Calculated properties

r2SCAN+rVV10 predicts that a 2-atom Ir cluster on the β-Si₃N₄(10-10) surface terminated by 4.5 NH₂ and 4.5 NH per nm² (lowest-energy structure found, unreacted with the surface) (remark: this method missed its lab check; a lower flat form between the capping groups may have been missed; rests on an intact structure that is metastable against reacting with the surface) has an energy per atom relative to the bulk metal of 4.11 eV and a binding energy per atom against free atoms (positive if bound) of 3.47 eV. r2SCAN+rVV10 predicts that Rh5 adsorbed on CH₃-terminated α-cristobalite SiO₂(101) (4.9 Si-CH₃/nm²) (lowest-energy structure found, unreacted with the surface) (remark: this method missed its lab check; rests on an intact structure that is metastable against reacting with the surface) has an energy per atom relative to the bulk metal of 2.83 eV, a binding energy per atom against free atoms (positive if bound) of 2.96 eV and an energy to split into adsorbed clusters of 3 and 2 atoms of 3.97 eV.